{"formula": "Mo₃Si₄Y₂(100) slab", "sg": "P2₁/c", "case": "Si-terminated, with Y beneath", "xc": "r2SCAN meta-GGA", "tensile surface stress averaged over directions [N/m]": 2.4}
{"formula": "GdMoO₄(100) slab", "sg": "I4₁/amd", "case": "O-terminated, with GdMoO₂ beneath", "xc": "r2SCAN+U", "tensile surface stress averaged over directions [N/m]": 2.1}
{"formula": "C₃Cl₂La₃(100) slab", "sg": "P2₁/c", "case": "Cl-terminated, with Cl and La beneath", "xc": "r2SCAN meta-GGA", "tensile surface stress averaged over directions [N/m]": 0.0}
{"formula": "Ge₇Ir₃(211) slab", "sg": "Im3̄m", "case": "terminated by half a layer of Ge, with 2 Ge beneath", "xc": "r2SCAN meta-GGA", "tensile surface stress averaged over directions [N/m]": 0.6}
{"formula": "Li₂O₃Ta(105) slab", "sg": "Immm", "case": "Li-terminated, with O beneath", "xc": "r2SCAN meta-GGA", "tensile surface stress averaged over directions [N/m]": -0.8}
{"formula": "inverse perovskite GeOSr₃(110) slab", "sg": "Pnma", "case": "terminated by half a layer of Sr₄Ge₂, with Sr beneath", "xc": "r2SCAN+rVV10", "tensile surface stress averaged over directions [N/m]": 0.3}
{"formula": "Bi₂Ca₂O₂S₃(201̄) slab", "sg": "C2/m", "case": "S-terminated, with Bi beneath", "xc": "r2SCAN meta-GGA", "tensile surface stress averaged over directions [N/m]": 0.7}
{"formula": "Ba₂O₇V₂(010) slab", "sg": "C2/m", "case": "Ba-terminated, with 2 O beneath", "xc": "r2SCAN meta-GGA", "tensile surface stress averaged over directions [N/m]": 0.3}
{"formula": "Ca₂Fe₃O₈(010) slab", "sg": "P1̄", "case": "O-terminated, with O and Fe beneath", "xc": "r2SCAN+U", "tensile surface stress averaged over directions [N/m]": 1.0}
{"formula": "ordered YMg₀.₂Zn₀.₈(101) slab", "sg": "P4/mmm", "case": "YZn-terminated, with YZn and YMg beneath", "xc": "r2SCAN meta-GGA", "tensile surface stress averaged over directions [N/m]": 0.8}
{"formula": "In₃Rh₄Ti(001) slab", "sg": "I4/mmm", "case": "terminated by half a layer of In, with 2 Rh beneath", "xc": "r2SCAN meta-GGA", "tensile surface stress averaged over directions [N/m]": 0.4}
{"formula": "AsF₇Pb(011) slab", "sg": "P1̄", "case": "PbF-terminated, with F beneath", "xc": "r2SCAN+rVV10", "tensile surface stress averaged over directions [N/m]": 0.0}
{"formula": "BaF₅Y(010) slab", "sg": "C2/c", "case": "terminated by 2 F, with Ba beneath", "xc": "r2SCAN meta-GGA", "tensile surface stress averaged over directions [N/m]": 0.3}
{"formula": "CsCl-type HoRh(110) slab", "case": "HoRh-terminated, with HoRh beneath", "xc": "r2SCAN meta-GGA", "tensile surface stress averaged over directions [N/m]": 2.5}
{"formula": "F₆MnSnZn(101̄0) slab", "sg": "P3̄1c", "case": "terminated by Zn (out of ZnMn), with half a layer of F, half a layer of F, Mn (out of ZnMn) and Sn₂F₄ beneath", "xc": "r2SCAN+U", "tensile surface stress averaged over directions [N/m]": -0.1}
{"formula": "alpha-MgPd₃(114) slab", "sg": "I4/mmm", "case": "MgPd₃-terminated, with MgPd₃ beneath", "xc": "r2SCAN meta-GGA", "tensile surface stress averaged over directions [N/m]": 1.6}
{"formula": "ZrCoIrIn", "sg": "F-43m", "case": "(100) surface, ending in half a plane of CoIr over ZrIn", "xc": "r2SCAN meta-GGA", "tensile surface stress averaged over directions [N/m]": 1.4}
{"formula": "Gd₂O₄Zn(100) slab", "sg": "C2/m", "case": "O-terminated, with O and Gd beneath", "xc": "r2SCAN meta-GGA", "tensile surface stress averaged over directions [N/m]": 1.6}
{"formula": "N₆Ta₅(0001) slab", "sg": "P6₃/mcm", "case": "terminated by half a layer of Ta, with 3 N beneath", "xc": "r2SCAN meta-GGA", "tensile surface stress averaged over directions [N/m]": -0.6}
{"formula": "Bi₃InMo₂O₁₂(100) slab", "sg": "C2/c", "case": "O-terminated, with O and Mo beneath", "xc": "r2SCAN meta-GGA", "tensile surface stress averaged over directions [N/m]": 0.9}
{"formula": "Mg4Al", "sg": "Immm", "case": "(110) surface, ending in Mg4Al over Mg4Al", "xc": "r2SCAN meta-GGA", "tensile surface stress averaged over directions [N/m]": 1.0}
{"formula": "Ca6Cu2Sn7", "sg": "C2/m", "case": "(100) surface, ending in Ca over Sn", "xc": "r2SCAN meta-GGA", "tensile surface stress averaged over directions [N/m]": -0.1}
{"formula": "ScTe₃Y(102̄) slab", "sg": "P2₁/m", "case": "Te-terminated, with Te and Sc beneath", "xc": "r2SCAN+rVV10", "tensile surface stress averaged over directions [N/m]": 0.4}
{"formula": "C₄H₁₄Br₄N₂Pb(1̄11) slab", "sg": "P1̄", "case": "Br-terminated, with HBr beneath", "xc": "r2SCAN+rVV10", "tensile surface stress averaged over directions [N/m]": 0.2}